Simulation summary

β-Si3N4 (space group P63/m), Hf on Si's site next to Si on N's site, charge +4, Cs symmetry by RPBE at r2SCAN's lattice (remark: further local modes may be missing) → bond length Si-N (the shortest at the defect) 1.668 Å